Compound; Symmetry; System; Method; Result
ZnK4Sb2 (11-20); #166; 8.9 Å slab; hybrid DFT (HSE06); "mean distance to the closest neighbouring atom 3.044 angstrom; film thickness t from the outermost nuclear positions 6.153 angstrom; shortest interatomic distance 2.488 angstrom"
ZnMg2S2Se; #36; -; hybrid DFT (HSE06); calculated direct gap Eg,dir 3.780 eV
Cu2FeSnS4 (copper iron tin sulphide); #111; -; hybrid DFT (HSE06); maximum spin magnetic moment on a single atom 3.440 Bohr magnetons
Ga6Al2NP7; Pm; neutral P vacancy (site 5 of 7), 32-atom cell; DFT (r2SCAN); "mean radial displacement of the defect's first coordination shell (positive outward) -0.128 angstrom; largest host-atom relaxation distance 0.452 angstrom"